amorphous In-Ga oxide (In:Ga = 1:2), O atom (bonded to 2 In and 1 Ga at 1.81 to 2.06 Å), defect-free, quenched sample 2 / r2SCAN with semicore states (remark: such values missed their lab check; a learned potential made the glass) / quadrupole coupling C_Q of ¹⁷O 5.20 MHz
amorphous In-Ga-Zn-O (In:Ga:Zn = 2:2:1), O atom (bonded to 2 In, 1 Ga and 1 Zn at 1.91 to 2.30 Å), defect-free, quenched sample 2 / DFT (r2SCAN) (remark: such values missed their lab check; a learned potential made the glass) / quadrupole coupling C_Q of ¹⁷O -4.36 MHz / field-gradient asymmetry η 0.51
amorphous Ga2O3, O atom (bonded to 3 Ga at 1.86 to 1.92 Å), defect-free, quenched sample 4 / r2SCAN with semicore states (remark: such values missed their lab check; a learned potential made the glass) / quadrupole coupling C_Q of ¹⁷O 6.29 MHz
amorphous In-Ga-Zn-O (In:Ga:Zn = 2:1:2), O atom (bonded to 1 Ga and 2 Zn at 1.84 to 1.92 Å), defect-free, quenched sample 4 / DFT (r2SCAN) (remark: such values missed their lab check; a learned potential made the glass) / quadrupole coupling C_Q of ¹⁷O 5.17 MHz / field-gradient asymmetry η 0.44
amorphous Ga-Zn-O with Ga:Zn = 1:2, O atom (bonded to 4 Zn; 3.44 Å from the defect) at interstitial H (charge +1; as a hydroxyl; nearest metals Ga at 2.4 Å, Zn at 2.5 Å, Zn at 2.6 Å, Ga at 2.8 Å and Zn at 3.1 Å) / LAK on r2SCAN geometries (remark: such values missed their lab check; a learned potential made the glass) / quadrupole coupling C_Q of ¹⁷O 3.53 MHz
amorphous InGaZnO4 (cooled at 270 K/ps), O atom (bonded to 1 In and 2 Ga; 3.01 Å from the defect) at an O vacancy holding one H (charge +1; as H on metal; the missing O was bonded to 1 In, 1 Ga and 2 Zn; nearest metals Ga at 1.9 Å, Zn at 2.4 Å, Zn at 2.5 Å, In at 2.8 Å and Ga at 3.3 Å) / HSE06 on r2SCAN geometries (remark: such values missed their lab check; a learned potential made the glass) / quadrupole coupling C_Q of ¹⁷O 5.34 MHz
amorphous In-Ga-Zn-O (In:Ga:Zn = 2:1:1), O atom (bonded to 1 In, 1 Ga and 1 Zn; 3.11 Å from the defect) at an O vacancy holding one H (charge +1; as H on metal; the missing O was bonded to 3 In and 1 Zn; nearest metals In at 1.9 Å, In at 2.2 Å, In at 2.3 Å, Ga at 3.5 Å and Zn at 3.5 Å) / HSE06 on r2SCAN geometries (remark: such values missed their lab check; a learned potential made the glass; includes a lasting rearrangement of the glass) / quadrupole coupling C_Q of ¹⁷O 5.35 MHz
amorphous In-Ga-O with In:Ga = 1:5, O atom (bonded to 3 Ga at 1.85 to 1.98 Å) (the lower in coupling of 2 such), defect-free, quenched sample 1 / r2SCAN with semicore states (remark: such values missed their lab check; a learned potential made the glass) / quadrupole coupling C_Q of ¹⁷O 4.95 MHz